* Pb2ZrTiO6 in Imm2: DFT (PBE) mean distance from Ti to its 6 nearest neighbours 2.014 Å
* orthorhombic TaTi2C3 in Immm: DFT (PBEsol) mean distance from Ti to its 6 nearest neighbours 2.170 Å
* HfTi2N3 in Immm: DFT (PBEsol) mean distance from Ti to its 6 nearest neighbours 2.151 Å
* orthorhombic Hf4TiSnSiGeO16 in Pmmm: DFT (PBE) mean distance from Ti to its 6 nearest neighbours 2.034 Å